First-principles data

## BaZnSi (P-6m2, No. 187)
DFT-PBEsol results
formation energy: -0.40 eV/atom

## PdPtIn2 (P-3m1, No. 164)
DFT (r2SCAN) results
formation energy: -0.50 eV/atom

## Si25C23 (P3m1)
DFT (r2SCAN) results
formation energy: -0.20 eV/atom

## K3NaCu4Se4 (P4mm, No. 99)
optB86b-vdW results
formation energy: -0.62 eV/atom

## Ca2YAu2O4Cl (P-3m1, No. 164)
DFT (r2SCAN) results
formation energy: -2.38 eV/atom

## Nb6C3N2 (C2/m, No. 12)
DFT (r2SCAN) results
formation energy: -0.87 eV/atom

## LuAlTeS2 (R-3m)
HSE06+D3 results
formation energy: -1.47 eV/atom

## AcPd2 (Cmcm)
DFT (r2SCAN) results
formation energy: -0.81 eV/atom